Simulation summary

silver alloyed with 0.15% tin and having 25 nm grains with Σ5(310) boundaries
functional: PBE
segregation energy: -0.257 eV

copper alloyed with 0.1% zirconium and having 130 nm grains with Σ5(310) boundaries
functional: PBE
segregation energy: -1.80 eV

copper alloyed with 0.15% zirconium and having 150 nm grains with Σ5(310) boundaries
functional: PBE
segregation energy: -1.80 eV